{"compound": "tungsten (100) surface, bare before adsorption, with 10.0 × 10¹⁴ F atoms/cm² adsorbed", "system": "lateral cell area of 0.80 nm²", "method": "r2SCAN+rVV10", "remark": "from a provisional projection; r2SCAN+rVV10's magnetism here may be an artefact", "mean ICOHP of the intact back bonds to W before the modification (surface W bonded to 1 F of the added atoms) [eV]": -2.53, "mean ICOHP of the intact back bonds to W after the modification (surface W bonded to 1 F of the added atoms) [eV]": -1.80}